First-principles data

Q: What does r2SCAN+rVV10 give for one Ar atom in glassy CaMgSi2O6 (at one cell's bottleneck, in a ring of 1 Ca, 2 Mg, 3 Si and 6 O atoms, centred 1.53 Å from the nearest atom of the undisturbed glass, closest contact Ar to O 2.50 Å, at the transition state) (remark: a learned potential made the glass; bonds of the glass change)?
A: The net Bader charge of the argon atom is -0.03 e, the maximum displacement d_max of any glass atom is 1.39 Å and the glass deformation energy E_def is 2.20 eV.